the aqueous equilibrium [Pt(OH)3(H2O)]⁻ ⇌ [Pt(OH)4]²⁻ + H⁺ by ωB97M-V/C-PCM//B3LYP-D4 with no outer waters and a literature proton hydration energy (remark: the same calculation in ωB97M-V/SMD missed its lab check) → pK_a at 25 °C 14.5
acid dissociation equilibrium [Fe(NH3)2(H2O)4]³⁺ ⇌ [Fe(NH3)2(OH)(H2O)3]²⁺ + H⁺ in water by ωB97M-V/SMD//B3LYP-D4 with 12 explicit outer waters (remark: this method missed its lab check; the method's mean absolute error on like measurements is 1.6 log units) → pK_a at 25 °C 3.4, Δ_rG° at 25 °C 19.2 kJ/mol
reaction [MoOF4(H2O)](aq) ⇌ [MoOF4(OH)]⁻(aq) + H⁺(aq) by PBE0-D3(BJ)/SMD//B3LYP-D4 with no outer waters and a literature proton hydration energy (remark: the same calculation in ωB97M-V/SMD missed its lab check; the method's mean absolute error on like measurements is 4.1 log units) → pK_a at 25 °C -2.1
acid dissociation equilibrium [In(C6H5N3)(H2O)5]³⁺ ⇌ [In(C6H4N3)(H2O)5]²⁺ + H⁺ in water, ligand, in any protonation state: benzotriazole by PBE0-D3(BJ)/SMD//B3LYP-D4 with 12 explicit outer waters (remark: the same calculation in ωB97M-V/SMD missed its lab check; the method's mean absolute error on like measurements is 2.2 log units) → pK_a at 25 °C 4.3
aqueous-phase deprotonation reaction [Ti(H3SiO4)(OH)(H2O)4]²⁺ → [Ti(H3SiO4)(OH)2(H2O)3]⁺ + H⁺, ligand, in any protonation state: silicate by ωB97M-V/C-PCM//B3LYP-D4 with no outer waters and a literature proton hydration energy (remark: the same calculation in ωB97M-V/SMD missed its lab check) → pK_a at 25 °C -12.0
[Co(H2PO4)(H2O)5]⁺(aq) = [Co(HPO4)(H2O)5](aq) + H⁺(aq), ligand, in any protonation state: phosphate by LC-ωPBE-D3(BJ)/SMD//B3LYP-D4 with no outer waters and a literature proton hydration energy (remark: the same calculation in ωB97M-V/SMD missed its lab check; the method's mean absolute error on like measurements is 4.1 log units; a structure keeps a stray imaginary mode) → pK_a at 25 °C 5.4
deprotonation of aqueous HSO3⁻ to give SO3²⁻ and H⁺, ligand, in any protonation state: sulfite by PBE0-D3(BJ)/SMD//B3LYP-D4 with 12 explicit outer waters (remark: the method's mean absolute error on like measurements is 1.6 log units) → pK_a at 25 °C 5.8
reversible dissociation of C4H6O5(aq) to C4H5O5⁻(aq) and H⁺(aq), ligand, in any protonation state: L-malate by ωB97M-V/C-PCM//B3LYP-D4 with no outer waters and a literature proton hydration energy (remark: the same calculation in ωB97M-V/SMD missed its lab check) → pK_a at 25 °C 0.7
aqueous acid–base equilibrium C2H4N3⁺ ⇌ H⁺ + C2H3N3, ligand, in any protonation state: 1,2,4-triazole by PBE0-D3(BJ)/SMD//B3LYP-D4 with no outer waters and a literature proton hydration energy (remark: the same calculation in ωB97M-V/SMD missed its lab check; the method's mean absolute error on like measurements is 3.8 log units) → pK_a at 25 °C 1.2
aqueous equilibrium [Bi(H2O)8]³⁺ ⇌ [Bi(OH)(H2O)5]²⁺ + 2 H2O + H⁺ by PBE0-D3(BJ)/SMD//B3LYP-D4 with no outer waters and a literature proton hydration energy (remark: the same calculation in ωB97M-V/SMD missed its lab check; the method's mean absolute error on like measurements is 4.1 log units) → pK_a at 25 °C -1.3
reaction [Zr(H3SiO4)(OH)3(H2O)2](aq) ⇌ [Zr(H3SiO4)(OH)4(H2O)]⁻(aq) + H⁺(aq), ligand, in any protonation state: silicate by ωB97M-V/SMD//B3LYP-D4 with no outer waters and a literature proton hydration energy (remark: this method missed its lab check; the method's mean absolute error on like measurements is 4.1 log units) → pK_a at 25 °C 7.5, Δ_rG° at 25 °C 43.1 kJ/mol
reaction [TiCl(OH)3(H2O)2](aq) ⇌ [TiCl(OH)4(H2O)]⁻(aq) + H⁺(aq) by r2SCAN-D4/SMD//B3LYP-D4 with 12 explicit outer waters (remark: the same calculation in ωB97M-V/SMD missed its lab check; the method's mean absolute error on like measurements is 2.6 log units) → pK_a at 25 °C 3.1
aqueous acid–base equilibrium N2H5⁺ ⇌ H⁺ + N2H4, ligand, in any protonation state: hydrazine by LC-ωPBE-D3(BJ)/SMD//B3LYP-D4 with no outer waters and a literature proton hydration energy (remark: the same calculation in ωB97M-V/SMD missed its lab check; the method's mean absolute error on like measurements is 3.8 log units) → pK_a at 25 °C 8.4
[Ce(SO4)(H2O)7]⁺(aq) = [Ce(SO4)(OH)(H2O)6](aq) + H⁺(aq), ligand, in any protonation state: sulfate by PBE0-D3(BJ)/SMD//B3LYP-D4 with 12 explicit outer waters (remark: the same calculation in ωB97M-V/SMD missed its lab check; the method's mean absolute error on like measurements is 2.2 log units) → pK_a at 25 °C 9.3
[Cd(H2PO4)(H2O)5]⁺(aq) = [Cd(HPO4)(H2O)5](aq) + H⁺(aq), ligand, in any protonation state: phosphate by r2SCAN-D4/SMD//B3LYP-D4 with 12 explicit outer waters (remark: the same calculation in ωB97M-V/SMD missed its lab check; the method's mean absolute error on like measurements is 2.6 log units) → pK_a at 25 °C 2.7
reaction [MnO3(OH)](aq) ⇌ [MnO4]⁻(aq) + H⁺(aq) by DLPNO-CCSD(T)/CBS//B3LYP-D4 plus ωB97M-V/SMD solvation with no outer waters and a literature proton hydration energy (remark: the same calculation in ωB97M-V/SMD missed its lab check; the method's mean absolute error on like measurements is 4.4 log units; a large T1 diagnostic) → pK_a at 25 °C -2.0